Formula; Symmetry; observed; Theory; Calculated least direct gap [eV]
As₂Te₃; P2₁/m; As2Te3 (C2/m): band gap = 1.0 eV (298 K); r²SCAN+D4; 0.65